DFT results

| crystal | symmetry | system | functional | remark | result | experimental value |
|---|---|---|---|---|---|---|
| orthorhombic YSc₂PtGa₃Ge₂ | No. 38 | neutral germanium vacancy, 36-atom cell, from the pure elements | r2SCAN | - | defect formation enthalpy ΔHf 1.3 eV | - |
| CaMgAsO4F | C2/c | Na substituting for Ca, 1 in 4 | MACE-MPA-0+D3(BJ) (machine-learned potential) | - | substitution energy E_sub 4.9 eV | - |
| orthorhombic KHg₂AlS₄ | No. 23 | - | r2SCAN | - | theoretical direct band gap 2.281 eV | - |
| trigonal RbMgCrBr₆ | No. 149 | - | optPBE-vdW | doubtful: it includes the strain energy of another functional's geometry | E_f -1.5 eV/atom | - |
| tetragonal YRhPO | No. 129 | (100) surface, 7.8 Å film | LDA | - | electronic DOS in a window of about ±0.2 eV centered on the Fermi energy 0.234 states/eV per atom | - |
| orthorhombic Ag₂In | No. 62 | (010) surface, 8.4 Å film | r2SCAN | - | average nearest-neighbor distance ⟨dNN⟩ 2.907 Å; slab thickness d between the centres of the outermost atoms 6.874 Å; min. internuclear distance 2.896 Å | - |
| Sr2Sn3O8 | C2/m | - | PBEsol | without LO-TO splitting | maximum zone-center phonon frequency (no LO-TO splitting) 595 1/cm | - |
| ZrCoCu2 | I4/mmm | - | LDA | doubtful: it includes the strain energy of another functional's geometry | E_f -0.2 eV/atom | - |
| phi-AgIn₂ | No. 140 | chromium substituting for indium, 1 in 16 | r2SCAN | - | electronic DOS in a window of about ±0.4 eV centered on the Fermi energy 0.383 states/eV per atom; spin polarisation near the Fermi level 1.46 %; total spin moment per cell 4.372 μB; maximum site-projected spin moment 4.247 μB | - |
| tetragonal VMo₄Ge₃ | No. 140 | (101) surface, 8.7 Å film | HSE06 | - | vacuum work function 4.3 eV | - |
| hexagonal Ti₅P₃ | No. 193 | vanadium substituting for titanium (5-fold site), 1 in 20 | vdW-DF-cx | - | electronic DOS in a window of about ±0.4 eV centered on the Fermi energy 0.844 states/eV per atom | - |
| orthorhombic HfCoSi | No. 62 | neutral native silicon interstitial, 24-atom cell | HSE06 | - | electronic DOS in a window of about ±0.4 eV centered on the Fermi energy 0.254 states/eV per atom | - |
| orthorhombic V₂MoSi | No. 40 | (110) surface, 9.6 Å film | r2SCAN | - | vacuum work function 4.1 eV | - |
| rhombohedral Sc₄AgCu₂Zn | No. 166 | - | PBEsol | - | electronic DOS in a window of about ±0.4 eV centered on the Fermi energy 0.894 states/eV per atom | - |
| orthorhombic SrMg₂WN₄ | No. 31 | - | r2SCAN0 | - | theoretical max. energy gap near EF 4.906 eV; theoretical E_gap (HOMO-LUMO) 4.906 eV | - |
| AgCuNiSn | R-3m | neutral Ni vacancy, 32-atom cell, from the pure elements | r2SCAN+rVV10 | - | defect formation enthalpy ΔHf 0.0 eV | - |
| trigonal GaSiO₃ | No. 162 | (11-20) surface, 9.4 Å film | HSEsol | - | EA 3.5 eV | - |
| monoclinic Sc₂S₃ | No. 15 | tellurium substituting for sulfur (site 1 of 2), 1 in 30 | r2SCAN | - | theoretical max. energy gap near EF 0.976 eV; theoretical E_gap (HOMO-LUMO) 0.976 eV | undoped Sc2S3 (Fddd): band gap 2.8 eV |
| Co3In7 | Im-3m | neutral Co-on-In antisite (7-fold site), 40-atom cell | r2SCAN | - | average outward displacement of the defect's nearest neighbors -0.146 Å; largest atomic shift in the host crystal 0.182 Å | - |
| hexagonal Ca₃NiAl₃Si₂ | No. 189 | (10-10) surface, 11.8 Å film | BLYP | doubtful: it includes the strain energy of another functional's geometry | surface energy γ 0.8 J/m2 | - |
| orthorhombic LaCrS₃ | No. 62 | (010) surface, 3.8 Å film | HSEsol | - | E_vac − E_VBM 5.8 eV | - |
| tetragonal VPd | No. 129 | - | r2SCAN | - | cell volume per atom 14 Å^3/atom | - |
| hexagonal Ni₇Cu₂ | No. 189 | neutral nickel vacancy (12-fold site), 27-atom cell | SOGGA | - | electronic DOS in a window of about ±0.4 eV centered on the Fermi energy 1.529 states/eV per atom; spin polarisation near the Fermi level -57.16 %; total spin moment per cell 10.87 μB; maximum site-projected spin moment 0.683 μB | - |
| hexagonal SrAgBi | No. 186 | - | HISS | - | theoretical band gap 0.5 eV | - |
| orthorhombic In₃NAsSb | No. 44 | phosphorus substituting for nitrogen, 1 in 5 | vdW-DF2 | - | electronic DOS in a window of about ±0.4 eV centered on the Fermi energy 0.216 states/eV per atom | - |
| trigonal VPt₂S₆ | No. 164 | iron substituting for vanadium, 1 in 4 | r2SCAN | - | electronic DOS in a window of about ±0.4 eV centered on the Fermi energy 0.304 states/eV per atom; spin polarisation near the Fermi level 34.95 %; total spin moment per cell 7.108 μB; maximum site-projected spin moment 3.272 μB | - |
| triclinic Hg₇Se₂Te₅ | No. 1 | chlorine substituting for tellurium (site 2 of 5), 1 in 10 | HSE06 | - | theoretical E_gap (HOMO-LUMO) 0.000 eV | - |
| rhombohedral FrBe₂BO₃F₂ | No. 155 | - | PBEsol | - | theoretical max. energy gap near EF 5.570 eV; theoretical E_gap (HOMO-LUMO) 5.570 eV | - |
| CuAlSnSe4 | Imma | Cd substituting for Cu, 1 in 4 | HSE06 | - | theoretical max. energy gap near EF 0.557 eV; theoretical E_gap (HOMO-LUMO) 0.000 eV | undoped CuAlSnSe4 (tetragonal): band gap 1.9 eV |
| HfTi2C2N | P3m1 | - | optB86b-vdW | - | electronic DOS in a window of about ±0.4 eV centered on the Fermi energy 0.227 states/eV per atom | - |
| monoclinic Cs₂CaZn₂S₄ | No. 12 | - | PET-OMAD-S+D3(BJ) (machine-learned potential) | - | polycrystalline shear modulus in the Voigt-Reuss-Hill approximation 23.08 GPa; Hill Young's modulus EH 57.63 GPa; Poisson's ratio νH in the Hill approximation 0.249; longitudinal wave velocity of the polycrystalline aggregate 3.999 km s⁻¹; polycrystalline transverse sound velocity 2.313 km s⁻¹; Debye temperature ΘD from the average sound velocity 264.4 K | - |
| tetragonal CoIrIn₄ | No. 97 | - | MACE-MPA-0 (machine-learned potential) | - | cell volume per atom 20 Å^3/atom | - |